{"compound": "K₄SbP₂", "space_group": "Cmcm", "method": "PBE", "avg. NN distance (P) [Å]": 2.516}